1. c-BAs, pair made of a B monovacancy and a Si dopant on an As site (V_B–Si_As), charge -2, atom: As with 3 B at 2.06 to 2.10 Å, 2.0 Å from the defect: r2SCAN ΔSCF (remark: such values missed their lab check; one k-point can split like atoms by about 0.3 eV) core-level As 3d binding-energy shift (relative to the perfect crystal) -2.04 eV, initial-state part of the As 3d shift (relative to the perfect crystal) -1.93 eV, final-state (screening) part of the As 3d shift (relative to the perfect crystal) -0.11 eV
2. CuAu-I ordered InGaAs2 (space group P-4m2), Si on In's site next to a vacancy of Ga, In and Ga in alternate (001) planes (the real alloy is mostly random), charge -2, atom: As with 1 Si at 2.36 Å, 1 Ga at 2.49 Å and 1 In at 2.63 Å, 2.4 Å from the defect: PBEsol ΔSCF on r2SCAN geometries (remark: such values missed their lab check; one k-point can split like atoms by about 0.3 eV) core-level As 3d binding-energy shift (relative to the perfect crystal) -0.53 eV
3. diamond (C), pair made of Be at a substitutional site and As at a substitutional site (Be_C–As_C), charge +1, atom: As with 6 C at 1.84 to 2.30 Å and 1 Be at 1.97 Å, part of the defect: PBEsol ΔSCF on r2SCAN geometries (remark: such values missed their lab check; one k-point can split like atoms by about 0.3 eV) core-level As 3d binding-energy shift (relative to As on C's site at charge +1) -0.24 eV
4. Al2O3 on the As-terminated (001) face of GaAs, As atom (bonded to 1 Al at 2.38 Å, 1 As at 2.48 Å and 2 Ga at 2.48 to 2.53 Å; 2.5 Å from the defect's centre; 1.4 Å into the GaAs from the interface) at an As dangling bond (backed by two Ga and one As) (charge -1; 1.2 Å into the GaAs from the interface) in a stack: PBEsol ΔSCF on HSE06 geometries (remark: atoms' shifts narrowly missed their lab check; one small model of the interface) core-level As 3d binding-energy shift (relative to the same atom without the defect) -0.47 eV, initial-state part of the As 3d shift (relative to the same atom without the defect) -0.48 eV, final-state (screening) part of the As 3d shift (relative to the same atom without the defect) 0.01 eV
5. zinc-blende GaAs (space group F-43m), Cd dopant on a Ga site (Cd_Ga), charge -1, atom: As with 3 Ga at 2.41 Å and 1 Cd at 2.58 Å, 2.6 Å from the defect: r2SCAN ΔSCF (remark: such values missed their lab check; one k-point can split like atoms by about 0.3 eV) core-level As 3d binding-energy shift (relative to the perfect crystal) -0.60 eV, initial-state part of the As 3d shift (relative to the perfect crystal) -0.62 eV, final-state (screening) part of the As 3d shift (relative to the perfect crystal) 0.02 eV
6. zinc-blende AlAs (space group F-43m), pair made of H at an interstitial site and an Al monovacancy (H_i–V_Al), charge -2, atom: As with 1 H at 1.51 Å and 3 Al at 2.46 Å, 1.5 Å from the defect: HSE06 ΔSCF on r2SCAN geometries (remark: such values missed their lab check; one k-point can split like atoms by about 0.3 eV) core-level As 3d binding-energy shift (relative to the perfect crystal) -0.18 eV